{"formula": "MoCr8", "sg": "I4/mmm", "xc": "r2SCAN", "volume [Å³/atom]": 11.8}
{"formula": "(100)-oriented MoZrHf surface", "sg": "I4mm, #107", "case": "t_film = 6.7 Å", "xc": "r²SCAN+SOC", "remark": "doubtful: the cells may differ in a second way, such as a distortion that only some of them made, so their differences needn't come from the stated change", "surface energy [J/m2]": 2.10}
{"formula": "Ag3AuS2", "sg": "C2/c", "case": "neutral O interstitial, 24-atom cell", "xc": "PBEsol", "computed widest gap near the Fermi level [eV]": 0.519, "computed gap between filled and empty levels [eV]": 0.519}
{"formula": "(11-20)-oriented SrNa2O2 surface", "sg": "P-3m1, #164", "case": "t_film = 5.6 Å", "xc": "HSE06", "ionization energy [eV]": 4.18}
{"formula": "(110)-oriented Ga2FeY8 surface", "sg": "C2/m, #12", "case": "t_film = 14.3 Å", "xc": "HSEsol", "work function [eV]": 3.16}
{"formula": "YScSe2", "sg": "Cm", "xc": "r2SCAN", "lattice constant a [Å]": 6.714, "lattice constant b [Å]": 3.876, "lattice constant c [Å]": 7.209, "density [g/cm³]": 5.434, "mean distance to the nearest neighbour [Å]": 2.750, "mean distance from Sc to its 6 nearest neighbours [Å]": 2.738}
{"formula": "Ag5Al", "sg": "P-62m", "case": "(10-10) surface, 12.8 Å film", "xc": "HSEsol", "remark": "doubtful", "work function [eV]": 4.21}
{"formula": "Al6P2As3Sb", "sg": "P3m1, #156", "case": "neutral phosphorus antisite on the antimony site (PSb), 48-atom host supercell, chemical potentials taken from the elemental phases", "xc": "r2SCAN", "defect formation energy [eV]": -1.28}
{"formula": "AlNaSe2", "sg": "C2/m, #12", "xc": "PBEsol", "shear modulus (Hill average) [GPa]": 5.97, "Young's modulus (Hill average) [GPa]": 16.28, "Poisson's ratio (Hill average)": 0.363, "longitudinal speed of sound in a polycrystal [km/s]": 3.128, "transverse speed of sound in a polycrystal [km/s]": 1.451}
{"formula": "(010)-oriented Au2Rb4O surface", "sg": "C2/m, #12", "case": "t_film = 10.8 Å", "xc": "r2SCAN", "surface energy [J/m2]": 0.25}
{"formula": "AlPd3Pt4", "sg": "I4/mmm, #139", "case": "neutral aluminum antisite on the palladium site (AlPd) (next to 4 Pd and 8 Pt), 32-site supercell", "xc": "HSE06", "density of states within about 0.4 eV of the Fermi level [states/eV per atom]": 0.624}
{"formula": "(100)-oriented Ir2YP2 surface", "sg": "P4/nmm, #129", "case": "t_film = 6.1 Å", "xc": "r²SCAN+D3(BJ)-ATM", "work function [eV]": 4.21}
{"formula": "V2Ag2MgBaO8", "sg": "P-3, #147", "case": "vanadium-site zirconium (Zr_V), 16.7% Zr substitution", "xc": "r²SCAN+D3(BJ)", "net spin moment of the cell [μB]": 1, "largest spin moment on one atom [μB]": 0.231}
{"formula": "Y3Ag2In", "sg": "P4/mmm", "xc": "r2SCAN", "volume [Å³/atom]": 24.8}
{"formula": "Ag2ZnSnS2Te2", "sg": "Fmm2", "case": "neutral Ag vacancy, 32-atom cell, from the pure elements", "xc": "r²SCAN+SOC", "remark": "doubtful: it includes the strain energy of another functional's geometry", "defect formation energy [eV]": 0.17}
{"formula": "Mo8VTaSi6", "sg": "C2, #5", "case": "neutral silicon vacancy (Vac_Si) (next to 8 Mo and 2 Si), 32-atom host supercell, chemical potentials taken from the elemental phases", "xc": "PBEsol", "defect formation energy [eV]": 2.54}
{"formula": "A15 Cr3Si", "xc": "HSE06", "density of states within about 0.4 eV of the Fermi level [states/eV per atom]": 0.488}
{"formula": "OsBa2H6", "sg": "Fm-3m, #225", "case": "neutral osmium vacancy (VOs), 36-site supercell", "xc": "r²SCANh", "computed widest gap near the Fermi level [eV]": 1.917, "computed gap between filled and empty levels [eV]": 0.000, "net spin moment of the cell [μB]": 2, "largest spin moment on one atom [μB]": 0.641}
{"formula": "PbRbAs", "sg": "P63mc, #186", "case": "lead-site gold (AuPb), 1 in every 8 substituted", "xc": "PBEsol0", "remark": "doubtful", "computed widest gap near the Fermi level [eV]": 0.409, "net spin moment of the cell [μB]": 0.000, "largest spin moment on one atom [μB]": 0.000}
{"formula": "Ir2NiO6", "sg": "P42/mnm", "case": "(001) surface, 4.6 Å film", "xc": "HSE06", "largest spin moment on one atom [μB]": 1.571}
{"formula": "D022 InPd3", "xc": "PBEsol", "remark": "doubtful: the average over energy may be far from the value at the Fermi level itself, and can even change the other way", "density of states within about 0.4 eV of the Fermi level [states/eV per atom]": 0.584}
{"formula": "Pt14FeTa", "sg": "P4/mmm, #123", "case": "neutral interstitial oxygen (O_i), 32-site supercell", "xc": "PBEsol", "density of states within about 0.4 eV of the Fermi level [states/eV per atom]": 1.004, "spin polarisation near the Fermi level [%]": -3.73, "net spin moment of the cell [μB]": 8.854, "largest spin moment on one atom [μB]": 3.259}
{"formula": "RbLiCl2", "sg": "P4/nmm", "case": "(100) surface, 11.8 Å film", "xc": "r2SCAN", "ionization energy [eV]": 6.72}
{"formula": "Pd2YSb", "sg": "P63/mmc, #194", "xc": "EV93", "density of states within about 0.4 eV of the Fermi level [states/eV per atom]": 0.556}